Simulation summary

CuPN2 (I-42d), -2.4% biaxial strain in the (110) plane, other dimensions held | r2SCAN | static permittivity 9.9
NaLi<sub>2</sub>Tl<sub>2</sub>Br<sub>5</sub> (Cm) | r2SCAN | density 4.849 g/cm³ | mean distance to the nearest neighbour 2.765 Å | lattice constant a 14.94 Å | lattice constant b 4.247 Å | lattice constant c 10.83 Å | β of the conventional cell 122.6 °
ordered LaIn<sub>0.5</sub>Al<sub>0.5</sub> (Fm-3m) | r2SCAN | energy of formation -0.50 eV/atom
Ag<sub>4</sub>SnSb (P4/mmm) | LDA (remark: without LO-TO splitting) | top optical phonon 161 cm-1